First-principles data

diamond cubic Si (Fd-3m), I on Si's site, charge +2, 1 unpaired electron
functional: HSE06
remark: from a small supercell, whose images affect the defect strongly
on-site force constant of I (softest direction): 3.6 eV/Å²
on-site force constant of I (intermediate direction): 3.6 eV/Å²
on-site force constant of I (stiffest direction): 4.6 eV/Å²